Simulation summary

## amorphous In-Ga oxide (In:Ga = 1:5), 12 O atoms (those within 4 Å of the defect) at interstitial H (charge -1; as H on metal; nearest metals Ga at 1.6 Å, Ga at 2.3 Å, Ga at 2.4 Å, Ga at 2.8 Å and Ga at 3.0 Å)
r2SCAN results
remark: not checked against measurements; a learned potential made the glass; usually not the lowest form at this charge; without the cell's charged background, about 0.2 eV higher per unit of positive charge
initial-state ⟨E_B(defect) − E_B(no defect)⟩ for the O 1s level of the same atoms: -0.12 eV